DFT results

At the HSE06 ΔSCF on r2SCAN geometries level, the V_As defect in ZB GaAs (charge -1, atom: As with 4 Ga at 2.44 to 2.49 Å, 4.0 Å from the defect) (remark: such values missed their lab check; one k-point can split like atoms by about 0.3 eV) shows a core-level As 3d binding-energy shift (relative to the perfect crystal) of -0.39 eV.